{"formula": "amorphous indium gallium zinc oxide with an atomic ratio of In:Ga:Zn = 1:3:6", "case": "Zn atom (with a share of the trapped electrons; neighbours O at 1.97, 2.08 and 2.19 Å; nearest metal Ga at 2.56 Å; 1.3 Å from the defect) at an O vacancy (charge 0; the missing O was bonded to 1 Ga and 2 Zn; nearest metals Zn at 1.3 Å, Ga at 1.6 Å, Ga at 2.8 Å, Zn at 2.9 Å and Zn at 3.4 Å)", "xc": "DFT-r2SCAN", "remark": "a learned potential made the glass", "excess s-electron population in the atomic sphere over that of the same atom in the absence of the defect": 0.06}
{"formula": "amorphous In-Zn oxide (In:Zn = 2:1)", "case": "In atom (with a share of the trapped electrons; neighbours O at 2.11, 2.16, 2.23 and 2.54 Å; nearest metal In at 2.87 Å; 1.7 Å from the defect) at an O vacancy (charge 0; the missing O was bonded to 3 In; nearest metals In at 1.7 Å, In at 2.1 Å, In at 3.4 Å, In at 3.6 Å and In at 3.8 Å)", "xc": "DFT-r2SCAN", "remark": "a learned potential made the glass; it may ionize in a larger cell", "excess s-electron population in the atomic sphere over that of the same atom in the absence of the defect": 0.16}
{"formula": "amorphous In-Ga-Zn oxide (In:Ga:Zn = 2:3:1)", "case": "Ga atom (with a share of the trapped electrons; neighbours O at 1.88, 1.91 and 1.96 Å; nearest metal In at 2.65 Å; 3.05 Å from the defect) at interstitial H (charge -1; as a hydroxyl; nearest metals Ga at 2.4 Å, Zn at 2.6 Å, In at 2.8 Å, Ga at 3.0 Å and Ga at 3.1 Å)", "xc": "DFT-r2SCAN", "remark": "a learned potential made the glass; metals trap two of the electrons, and in HSE06 such forms are almost never as stable as charge +1; includes a lasting rearrangement of the glass", "excess s-electron population in the atomic sphere over that of the same atom in the absence of the defect": 0.09}
{"formula": "amorphous In-Ga-Zn oxide (In:Ga:Zn = 2:1:3)", "case": "In atom (with a share of the trapped electrons; neighbours O at 2.20, 2.22, 2.23 and 2.48 Å; nearest metal Ga at 2.67 Å; 2.86 Å from the defect) at interstitial H (charge -1; as a hydroxyl; nearest metals In at 2.5 Å, In at 2.5 Å, Zn at 2.9 Å, In at 2.9 Å and Zn at 3.0 Å)", "xc": "DFT-r2SCAN", "remark": "a learned potential made the glass; metals trap two of the electrons, and in HSE06 such forms are almost never as stable as charge +1; includes a lasting rearrangement of the glass", "excess s-electron population in the atomic sphere over that of the same atom in the absence of the defect": 0.10}
{"formula": "non-crystalline In-Zn oxide of metal composition In:Zn = 1:1", "case": "Zn atom (with a share of the trapped electrons; neighbours O at 1.92 and 2.06 Å; nearest metal Zn at 2.54 Å; 2.66 Å from the defect) at an O vacancy holding one H (charge -1; as H on metal; the missing O was bonded to 1 In and 3 Zn; nearest metals Zn at 2.2 Å, Zn at 2.2 Å, Zn at 2.2 Å, In at 2.3 Å and Zn at 2.7 Å)", "xc": "DFT-r2SCAN", "remark": "a learned potential made the glass; it may ionize in a larger cell; metals trap two of the electrons, and in HSE06 such forms are almost never as stable as charge +1", "excess s-electron population in the atomic sphere over that of the same atom in the absence of the defect": 0.15}
{"formula": "non-crystalline In-Ga oxide of metal composition In:Ga = 1:5", "case": "Ga atom (with a share of the trapped electrons; neighbours O at 1.86, 1.89 and 1.90 Å; nearest metal In at 2.62 Å; 4.11 Å from the defect) at interstitial H (charge -1; as a hydroxyl; nearest metals Ga at 2.3 Å, Ga at 2.7 Å, Ga at 2.7 Å, Ga at 2.7 Å and In at 2.8 Å)", "xc": "DFT-r2SCAN", "remark": "a learned potential made the glass; metals trap two of the electrons, and in HSE06 such forms are almost never as stable as charge +1; includes a lasting rearrangement of the glass", "excess s-electron population in the atomic sphere over that of the same atom in the absence of the defect": 0.09}
{"formula": "non-crystalline In-Ga oxide of metal composition In:Ga = 2:1", "case": "In atom (with a share of the trapped electrons; neighbours O at 2.09, 2.15, 2.21 and 2.22 Å; nearest metal Ga at 2.62 Å; 3.38 Å from the defect) at an O vacancy holding one H (charge -1; as H on metal; the missing O was bonded to 2 In and 1 Ga; nearest metals In at 1.9 Å, In at 2.0 Å, Ga at 2.8 Å, In at 3.4 Å and In at 3.4 Å)", "xc": "DFT-r2SCAN", "remark": "a learned potential made the glass; it may ionize in a larger cell; metals trap two of the electrons, and in HSE06 such forms are almost never as stable as charge +1; includes a lasting rearrangement of the glass", "excess s-electron population in the atomic sphere over that of the same atom in the absence of the defect": 0.06}
{"formula": "amorphous In-Ga-Zn oxide (In:Ga:Zn = 1:1:2)", "case": "Ga atom (with a share of the trapped electrons; neighbours O at 1.89, 1.90 and 1.91 Å; nearest metal In at 2.66 Å; 1.63 Å from the defect) at an O vacancy holding one H (charge -1; as H on metal; the missing O was bonded to 1 In, 1 Ga and 2 Zn; nearest metals In at 1.6 Å, Ga at 1.6 Å, Zn at 2.5 Å, Ga at 2.9 Å and Zn at 2.9 Å)", "xc": "DFT-r2SCAN", "remark": "a learned potential made the glass; metals trap two of the electrons, and in HSE06 such forms are almost never as stable as charge +1", "excess s-electron population in the atomic sphere over that of the same atom in the absence of the defect": 0.07}
{"formula": "amorphous indium gallium zinc oxide with an atomic ratio of In:Ga:Zn = 1:2:1", "case": "Zn atom (with a share of the trapped electrons; neighbours O at 1.92, 2.07 and 2.34 Å; nearest metal In at 2.53 Å; 4.04 Å from the defect) at interstitial H (charge -1; as a hydroxyl; nearest metals Zn at 2.3 Å, Zn at 2.4 Å, Ga at 2.6 Å, Zn at 2.8 Å and Ga at 3.1 Å)", "xc": "DFT-r2SCAN", "remark": "a learned potential made the glass; metals trap two of the electrons, and in HSE06 such forms are almost never as stable as charge +1", "excess s-electron population in the atomic sphere over that of the same atom in the absence of the defect": 0.09}
{"formula": "amorphous Ga-Zn oxide (Ga:Zn = 2:1)", "case": "Ga atom (with a share of the trapped electrons; neighbours O at 1.87, 1.89 and 1.94 Å; nearest metal Ga at 2.43 Å; 1.31 Å from the defect) at an O vacancy (charge 0; the missing O was bonded to 3 Ga; nearest metals Ga at 1.3 Å, Ga at 1.8 Å, Ga at 2.9 Å, Zn at 3.4 Å and Ga at 3.5 Å)", "xc": "DFT-r2SCAN", "remark": "a learned potential made the glass; includes a lasting rearrangement of the glass", "excess s-electron population in the atomic sphere over that of the same atom in the absence of the defect": 0.07}
{"formula": "amorphous indium gallium zinc oxide with an atomic ratio of In:Ga:Zn = 10:1:1", "case": "In atom (with a share of the trapped electrons; neighbours O at 2.14, 2.17, 2.19 and 2.32 Å; nearest metal Ga at 2.75 Å; 1.62 Å from the defect) at an O vacancy (charge 0; the missing O was bonded to 2 In and 1 Ga; nearest metals Ga at 1.5 Å, In at 1.6 Å, In at 2.3 Å, In at 3.2 Å and In at 3.5 Å)", "xc": "DFT-r2SCAN", "remark": "a learned potential made the glass", "excess s-electron population in the atomic sphere over that of the same atom in the absence of the defect": 0.12}
{"formula": "non-crystalline Ga-Zn oxide of metal composition Ga:Zn = 5:1", "case": "Ga atom (with a share of the trapped electrons; neighbours O at 1.87, 1.88 and 1.91 Å; nearest metal Ga at 2.43 Å; 2.99 Å from the defect) at interstitial H (charge -1; as a hydroxyl; nearest metals Ga at 2.4 Å, Ga at 2.5 Å, Ga at 2.8 Å, Ga at 3.0 Å and Ga at 3.2 Å)", "xc": "DFT-r2SCAN", "remark": "a learned potential made the glass; metals trap two of the electrons; includes a lasting rearrangement of the glass", "excess s-electron population in the atomic sphere over that of the same atom in the absence of the defect": 0.08}
{"formula": "amorphous In-Ga-Zn oxide (In:Ga:Zn = 4:1:1)", "case": "In atom (with a share of the trapped electrons; neighbours O at 2.12, 2.32, 2.41, 2.41, 2.53 and 2.64 Å; nearest metal In at 2.87 Å; 2.83 Å from the defect) at interstitial H (charge -1; as a hydroxyl; nearest metals In at 2.5 Å, In at 2.5 Å, Zn at 2.5 Å, In at 2.8 Å and In at 3.0 Å)", "xc": "DFT-r2SCAN", "remark": "a learned potential made the glass; metals trap two of the electrons, and in HSE06 such forms are almost never as stable as charge +1; includes a lasting rearrangement of the glass", "excess s-electron population in the atomic sphere over that of the same atom in the absence of the defect": 0.12}
{"formula": "amorphous indium gallium zinc oxide with an atomic ratio of In:Ga:Zn = 2:1:2", "case": "Zn atom (with a share of the trapped electrons; neighbours O at 1.91, 2.03, 2.18 and 2.34 Å; nearest metal Zn at 2.44 Å; 2.59 Å from the defect) at interstitial H (charge -1; as a hydroxyl; nearest metals Zn at 2.6 Å, In at 2.6 Å, In at 2.9 Å, In at 2.9 Å and In at 3.0 Å)", "xc": "DFT-r2SCAN", "remark": "a learned potential made the glass; it may ionize in a larger cell; metals trap two of the electrons, and in HSE06 such forms are almost never as stable as charge +1", "excess s-electron population in the atomic sphere over that of the same atom in the absence of the defect": 0.06}
{"formula": "non-crystalline In-Zn oxide of metal composition In:Zn = 1:2", "case": "In atom (with a share of the trapped electrons; neighbours O at 2.15, 2.21, 2.28, 2.31 and 2.34 Å; nearest metal Zn at 2.74 Å; 1.95 Å from the defect) at an O vacancy (charge 0; the missing O was bonded to 3 In and 2 Zn; nearest metals Zn at 1.6 Å, In at 1.9 Å, In at 2.4 Å, Zn at 2.4 Å and In at 2.7 Å)", "xc": "DFT-r2SCAN", "remark": "a learned potential made the glass; includes a lasting rearrangement of the glass", "excess s-electron population in the atomic sphere over that of the same atom in the absence of the defect": 0.10}
{"formula": "non-crystalline Ga-Zn oxide of metal composition Ga:Zn = 1:2", "case": "Ga atom (with a share of the trapped electrons; neighbours O at 1.87, 1.89 and 1.93 Å; nearest metal Zn at 2.43 Å; 4.1 Å from the defect) at interstitial H (charge -1; as a hydroxyl; nearest metals Ga at 2.3 Å, Zn at 2.4 Å, Zn at 2.6 Å, Zn at 2.7 Å and Zn at 3.0 Å)", "xc": "DFT-r2SCAN", "remark": "a learned potential made the glass; metals trap two of the electrons, and in HSE06 such forms are almost never as stable as charge +1; includes a lasting rearrangement of the glass", "excess s-electron population in the atomic sphere over that of the same atom in the absence of the defect": 0.10}